Calculated properties

According to r2SCAN, the substitutional W-P pair (both on Cu sites) in Cu (space group Fm-3m) (supercell of 108 sites, pair distance 2.44 Å, ideal sites 2.53 Å apart, 4 shared host neighbours) (remark: this method missed its lab check on indium's pairs in Cu and Ag) has a binding energy of the complex (positive if association is favoured) of 0.377 eV. According to rev-vdW-DF2 on r2SCAN+rVV10 geometries, single Ga atom on freestanding monolayer 1H-WS2 with one W and three adjacent S atoms removed from the upper face (remark: the same calculation in r2SCAN+rVV10 missed its lab check) has a binding energy at the most stable site, relative to the free atom (positive = bound) of 2.68 eV, an energy of the transition state for crossing the sheet, with the free atom as zero of -1.97 eV, an energy at the most stable site relative to an adatom on the pristine sheet of -1.79 eV and a relative energy of the pass-through transition state (zero: adatom on pristine sheet) of -1.09 eV. According to RPBE on r2SCAN+rVV10 geometries, one In atom on free-standing monolayer 1H-WSe2 with one W vacancy (remark: the same calculation in r2SCAN+rVV10 missed its lab check) has a binding energy at the most stable site, relative to the free atom (positive = bound) of 2.74 eV, an energy of the transition state for crossing the sheet, with the free atom as zero of -1.43 eV, an energy at the most stable site relative to an adatom on the pristine sheet of -2.64 eV and a relative energy of the pass-through transition state (zero: adatom on pristine sheet) of -1.33 eV. According to rev-vdW-DF2 on r2SCAN+rVV10 geometries, one magnesium atom on an unsupported, defect-free monolayer of 1T-HfS2 (remark: the same calculation in r2SCAN+rVV10 missed its lab check; may not be converged) has a binding energy at the most stable site, relative to the free atom (positive = bound) of 1.27 eV and an energy of the transition state for crossing the sheet, with the free atom as zero of 2.41 eV. At the rev-vdW-DF2 on r2SCAN+rVV10 geometries level, single Mn atom on free-standing ML 1T-ZrS2 with a top-bottom S vacancy pair at the shortest possible separation (remark: the same calculation in r2SCAN+rVV10 missed its lab check; includes a lasting relaxation of the sheet; the empty opening is metastable) shows a binding energy at the most stable site, relative to the free atom (positive = bound) of 2.96 eV, an energy of the transition state for crossing the sheet, with the free atom as zero of -1.73 eV, an energy at the most stable site relative to an adatom on the pristine sheet of -0.01 eV and a relative energy of the pass-through transition state (zero: adatom on pristine sheet) of 1.22 eV. According to HSE06+rVV10 on r2SCAN+rVV10 geometries, one Bi atom on free-standing pristine monolayer InSe (remark: the same calculation in r2SCAN+rVV10 missed its lab check) has a binding energy at the most stable site, relative to the free atom (positive = bound) of 0.33 eV and an energy of the transition state for crossing the sheet, with the free atom as zero of 1.10 eV. According to r2SCAN+rVV10, one Mo atom on free-standing monolayer 1H-WS2 with a vacancy of one W and three of its S neighbours (cut from the upper face) (remark: this method missed its lab check) has a binding energy at the most stable site, relative to the free atom (positive = bound) of 7.32 eV, an energy relative to bulk Mo at its deepest site of -1.33 eV and an energy at the most stable site relative to an adatom on the pristine sheet of -6.51 eV. At the r2SCAN+rVV10 level, single Bi atom on free-standing ML 1T-PtS2 with a top-bottom S vacancy pair at the shortest possible separation (remark: this method missed its lab check; may not be converged; the empty opening is metastable) shows a binding energy at the most stable site, relative to the free atom (positive = bound) of 3.58 eV, an energy of the transition state for crossing the sheet, with the free atom as zero of -1.41 eV, an energy relative to bulk Bi at its deepest site of -1.04 eV, a ΔE_TS for passing through the sheet (ref. bulk Bi) of 1.14 eV, an energy at the most stable site relative to an adatom on the pristine sheet of -2.91 eV and a relative energy of the pass-through transition state (zero: adatom on pristine sheet) of -0.73 eV. According to PBEsol on rescaled r2SCAN geometries, the Cu-F complex (substitutional Cu and off-center substitutional F on two Al sites) in Al (space group Fm-3m) (separated by 2.40 Å, their lattice sites by 2.82 Å, no host atom adjacent to both, 2 Al around F, 108-site supercell) (remark: the same calculation in r2SCAN missed its lab check on indium's pairs in Cu and Ag; takes r2SCAN's k-mesh correction, which is too large for this functional; may include binding to the vacancy beside F; may not be converged with the k-mesh) has a binding energy of the complex (positive if association is favoured) of 0.094 eV. According to HSE06+rVV10 on r2SCAN+rVV10 geometries, a single Co adatom on freestanding graphene with one C vacancy, lattice expanded 2% in both in-plane directions (remark: the same calculation in r2SCAN+rVV10 missed its lab check) has a binding energy at the most stable site, relative to the free atom (positive = bound) of 6.71 eV, an energy of the transition state for crossing the sheet, with the free atom as zero of -4.41 eV, an energy at the most stable site relative to an adatom on the pristine sheet of -6.28 eV and a relative energy of the pass-through transition state (zero: adatom on pristine sheet) of -3.97 eV. According to rev-vdW-DF2 on r2SCAN+rVV10 geometries, one Ga atom on free-standing monolayer GaS with one S vacancy in the upper face (remark: the same calculation in r2SCAN+rVV10 missed its lab check; may not be converged) has a binding energy at the most stable site, relative to the free atom (positive = bound) of 1.45 eV, an energy of the transition state for crossing the sheet, with the free atom as zero of 0.64 eV, an energy at the most stable site relative to an adatom on the pristine sheet of -0.52 eV and a relative energy of the pass-through transition state (zero: adatom on pristine sheet) of 1.57 eV. According to rev-vdW-DF2 on r2SCAN+rVV10 geometries, one Cr atom on unsupported monolayer h-BN with a hole formed by removing one N and its three neighbours, its 6 rim atoms replaced with O (remark: the same calculation in r2SCAN+rVV10 missed its lab check) has a binding energy at the most stable site, relative to the free atom (positive = bound) of 0.35 eV, an energy of the transition state for crossing the sheet, with the free atom as zero of 0.11 eV, an energy at the most stable site relative to an adatom on the pristine sheet of -0.11 eV and a relative energy of the pass-through transition state (zero: adatom on pristine sheet) of 0.35 eV. At the rev-vdW-DF2 on r2SCAN+rVV10 geometries level, single Pt atom on free-standing ML 1T-HfSe2 with a top-bottom Se vacancy pair at the shortest possible separation (remark: the same calculation in r2SCAN+rVV10 missed its lab check; the empty opening is metastable) shows a binding energy at the most stable site, relative to the free atom (positive = bound) of 7.53 eV and an energy at the most stable site relative to an adatom on the pristine sheet of -2.83 eV. At the RPBE on r2SCAN+rVV10 geometries level, a lone Ti atom on a free-standing graphene sheet with a 555777-type double vacancy (remark: the same calculation in r2SCAN+rVV10 missed its lab check) shows a binding energy at the most stable site, relative to the free atom (positive = bound) of 3.17 eV, an energy of the transition state for crossing the sheet, with the free atom as zero of 0.79 eV, an energy at the most stable site relative to an adatom on the pristine sheet of -2.04 eV and a relative energy of the pass-through transition state (zero: adatom on pristine sheet) of 1.92 eV. According to RPBE on r2SCAN+rVV10 geometries, one W atom on free-standing monolayer 1H-WSe2 with a vacancy of one W and all its six Se neighbours (remark: the same calculation in r2SCAN+rVV10 missed its lab check; the empty opening is metastable) has a binding energy at the most stable site, relative to the free atom (positive = bound) of 8.37 eV, an energy of the transition state for crossing the sheet, with the free atom as zero of -7.41 eV, an energy at the most stable site relative to an adatom on the pristine sheet of -7.78 eV and a relative energy of the pass-through transition state (zero: adatom on pristine sheet) of -6.82 eV. According to rev-vdW-DF2 on r2SCAN+rVV10 geometries, Ga adatom on a free-standing 1H-MoS2 monolayer with two neighbouring V_S2 column vacancies, top and bottom S missing in each (remark: the same calculation in r2SCAN+rVV10 missed its lab check) has a binding energy at the most stable site, relative to the free atom (positive = bound) of 2.65 eV, an energy of the transition state for crossing the sheet, with the free atom as zero of -1.09 eV, an energy at the most stable site relative to an adatom on the pristine sheet of -1.34 eV and a relative energy of the pass-through transition state (zero: adatom on pristine sheet) of 0.22 eV.